Computed values

freestanding (0001)-oriented α-Al2O3 (corundum structure, R-3c) film 7 cation layers thick, indexed on a 4.8 × 4.8 × 13.0 Å cell, 2×2 cell, bare, doped with 2 N for O and 1 O vacancy per 78 Å² cell, dopants in the outermost cation layer | r2SCAN+rVV10 (remark: this method missed its lab check) | seg. energy w.r.t. film centre (negative = favourable) -0.592 eV per N
free-standing (-111) slab of monoclinic (P21/c) ZrO2 with 6 cation layers, bare, doped with 1 N for O and 1 F for O per 44 Å² cell, dopants in the outermost cation layer | r2SCAN+rVV10 (remark: this method missed its lab check) | seg. energy w.r.t. film centre (negative = favourable) -0.707 eV per N